Calculated properties

compound & space group & case & method & result \\
\hline
orthorhombic As$_5$O$_{14}$Y & Pnma, no. 62 & - & Boltzmann equation in r²SCAN & share of the lattice thermal conductivity that is tunnelling between modes at 300 K by the Boltzmann equation in r2SCAN 47.56 %; mean width of the phonons, as a share of their frequency, in r2SCAN at 300 K 3.9 % \\
orthorhombic Cd$_2$S$_3$Zn & Imm2, no. 44 & - & HSE06 & calculated least direct gap 2.37 eV \\
triclinic MoO$_{24}$Sb$_{14}$ & P1, no. 1 & - & G₀W₀@r²SCAN & electrons' onset of fast impact ionisation by G0W0 7.35 eV; calculated band gap by G0W0, as the ionisation rates use it 5.13 eV; holes' onset of fast impact ionisation by G0W0 8.1 eV; lifetime of electrons 15 eV above the conduction bottom by G0W0 0.92 fs \\
rhombohedral In$_3$S$_6$Sc & R3, no. 146 & - & r²SCAN & density 4.38 g/cm³; energy above competing phases 38 meV/atom; cohesive energy 3.98 eV/atom \\
hexagonal MoN$_2$Ti & P6$_3$/mmc, no. 194 & temperature: 300, mass of: N, mass: 3.0 & Boltzmann equation in r²SCAN, with N's mass set to 3 & mean width of the phonons, as a share of their frequency, at 300 K by the Boltzmann equation in r2SCAN, with one element's mass changed 0.29 %; share of the lattice thermal conductivity that is tunnelling between modes at 300 K by the Boltzmann equation in r2SCAN, with one element's mass changed 0.12 %; share of the heat-carrying phonons' scattering that is by four-phonon collisions at 300 K by the Boltzmann equation in r2SCAN, with one element's mass changed 2.6 %; free path beyond which half of the heat is carried at 300 K by the Boltzmann equation in r2SCAN, with one element's mass changed 165.9 nm \\
hexagonal GaLi$_4$Mg & P6/mmm, no. 191 & - & r²SCAN & energy of formation -0.18 eV/atom \\
Sr3Co(CN)3 & P63/m & - & r²SCAN & shear modulus 28 GPa; Young's modulus 73 GPa \\
tetragonal GeNiZr$_4$ & I422, no. 97 & - & phonons alone in r²SCAN, at 300 K & mean free path of electrons at 300 K in r2SCAN, with any correction for spin-orbit coupling 1.9 nm; phonon-limited resistivity at 300 K 92.64 μΩ cm \\
hexagonal NSnZr$_2$ & P6$_3$/mmc, no. 194 & - & r²SCAN with the coupling to phonons & Sommerfeld coefficient γ in r2SCAN 6.27 mJ/(mol K²) \\
tetragonal BaO$_{12}$Sr$_3$Ti$_4$ & P4/mmm, no. 123 & - & r²SCANh & electronic permittivity 5.31; lowest optical vibration at Γ -133 cm⁻¹; highest vibration at Γ, with the longitudinal shift 795 cm⁻¹ \\
Ca2Rh12Sb7 & P-6 & (12-31) surface & r²SCAN & surface energy 1.26 J/m2 \\
chalcopyrite InLiTe$_2$ & - & - & phonons at Γ and the response to a field (r²SCAN+rVV10) & static permittivity, as AMSET was given it 9.1; polar phonon's effective energy 21 meV \\